Simulation summary

r2SCAN on HSE06 geometries gives a vanadium-on-silicon substitution in beta-silicon nitride (charge -1, spin 1, about Cs symmetry, nucleus: N with 2 Si at 1.69 Å and 1 V at 1.94 Å, 1.94 Å from the atom with the most spin) (remark: the sign means little, as η is near 1) a ¹⁴N nuclear quadrupole coupling constant of -1.33 MHz.

r2SCAN on HSE06 geometries predicts that the boron-fluorine pair (B_Ga–F_i) in gallium nitride (charge 0, spin 1/2, about Cs symmetry, nucleus: N with 4 Ga at 1.90 to 1.96 Å, 2.63 Å from the atom with the most spin, mean of 2 alike) has a ¹⁴N nuclear quadrupole coupling constant of -0.77 MHz and a ∫(ρ↑ − ρ↓) dV over the atom's Voronoi cell of 0.031 electrons.

r2SCAN on HSE06 geometries predicts that the scandium-vacancy pair (Sc_Al–V_Al) in aluminum nitride (charge 0, spin 3/2, about Cs symmetry, nucleus: N with 3 Al at 1.87 to 1.89 Å, with the most spin, mean of 2 alike) has a ¹⁴N nuclear quadrupole coupling constant of 4.86 MHz and a ∫(ρ↑ − ρ↓) dV over the atom's Voronoi cell of 0.737 electrons.

r2SCAN on HSE06 geometries gives the nitrogen-tin pair (N_O–Sn_In) in bixbyite indium oxide (charge +1, spin 1/2, on the In site with 6 O at a mean 2.18 Å, about C1 symmetry, nucleus: N with 1 Sn at 2.12 Å and 3 In at 2.17 to 2.51 Å, part of the defect and with the most spin) a ¹⁴N nuclear quadrupole coupling constant of 4.78 MHz and a ∫(ρ↑ − ρ↓) dV over the atom's Voronoi cell of 0.802 electrons.